formula & case & theory & remark & result \\
\hline
regular Si-Si bond with added NH near the interface of SiO2 on Si(001) & 0.2 Å into the amorphous SiO2 from interface 2 & HISS & one site in one model; a lower structure may be missing; not checked against measurements & binding energy (positive if bound) relative to a free NH radical (charge 0 before and after) 4.53 eV; binding energy (positive if bound) relative to a free NH radical (Fermi level at the VBM of Si) 4.53 eV; binding energy (positive if bound) relative to a free NH radical (Fermi level at mid-gap of Si) 4.53 eV; binding energy (positive if bound) relative to a free NH radical (Fermi level at the CBM of Si) 4.53 eV \\
O vacancy with added NH near the interface of SiO2 on Si0.75Ge0.25(001) strained to Si & 0.3 Å into the Si0.75Ge0.25 from interface 1 & r2SCAN & one site in one model; not checked against measurements & binding energy (positive if bound) relative to a free NH radical (charge 0 before and after) 6.17 eV; binding energy (positive if bound) relative to a free NH radical (Fermi level at the VBM of Si0.75Ge0.25) 6.17 eV; binding energy (positive if bound) relative to a free NH radical (Fermi level at mid-gap of Si0.75Ge0.25) 6.17 eV; binding energy (positive if bound) relative to a free NH radical (Fermi level at the CBM of Si0.75Ge0.25) 6.17 eV \\
single oxygen vacancy with an added NH unit near the amorphous HfO₂/amorphous In₂O₃ heterointerface & 0.6 Å into the amorphous In2O3 from interface 1 & r2SCAN & one site in one model; a lower state of another sort isn't counted; a lower structure may be missing; the passivant doesn't stay bonded at the defect; includes a wider rearrangement of the stack; not checked against measurements & binding energy (positive if bound) relative to a free NH radical (Fermi level at the VBM of amorphous In2O3) 5.07 eV \\
oxygen vacancy with added NH near the interface of HfO₂ on silicon(001) & 0.3 Å into the amorphous HfO2 from interface 1, the upper (001) face of Si against HfO2 & HSE06 & one site in one model; the defect moves or rebonds away from this site; a nearby site is lower; the passivant doesn't stay bonded at the defect; includes a wider rearrangement of the stack; its depth differs with its charge; not checked against measurements & binding energy (positive if bound) relative to a free NH radical (Fermi level at the VBM of Si) 7.67 eV; binding energy (positive if bound) relative to a free NH radical (Fermi level at mid-gap of Si) 6.55 eV \\
an O vacancy with added NH near the interface of orthorhombic Hf0.5Zr0.5O2(100) on amorphous SiO2 & 0.3 Å into the orthorhombic Hf0.5Zr0.5O2 from interface 1 & r2SCAN & one site in one model; the passivant doesn't stay bonded at the defect; includes a wider rearrangement of the stack; its depth differs with its charge; not checked against measurements & binding energy (positive if bound) relative to a free NH radical (Fermi level at the VBM of orthorhombic Hf0.5Zr0.5O2) 5.10 eV \\
single oxygen vacancy with an added NH unit near the amorphous HfO₂/amorphous InGa₃Zn₂O₈ heterointerface & 0.2 Å into the amorphous HfO2 from interface 1 & HSE06 & one site in one model; includes a wider rearrangement of the stack; a lower structure may be missing; the passivant doesn't stay bonded at the defect; not checked against measurements & binding energy (positive if bound) relative to a free NH radical (Fermi level at the VBM of amorphous InGa3Zn2O8) 11.10 eV; binding energy (positive if bound) relative to a free NH radical (Fermi level at mid-gap of amorphous InGa3Zn2O8) 5.38 eV \\
O vacancy with added NH near the interface of orthorhombic HfO₂(100) on amorphous SiO₂ & 0.7 Å into the orthorhombic HfO2 from interface 1 & HISS & one site in one model; a lower state of another sort isn't counted; not checked against measurements & binding energy (positive if bound) relative to a free NH radical (Fermi level at mid-gap of orthorhombic HfO2) 2.93 eV \\
an O vacancy with added NH near the interface of amorphous La2O3 on amorphous SiO2 & 1.8 Å into the amorphous La2O3 from interface 1 & r2SCAN & one site in one model; a lower electronic state wasn't relaxed; not checked against measurements & binding energy (positive if bound) relative to a free NH radical (charge 0 before and after) 6.64 eV \\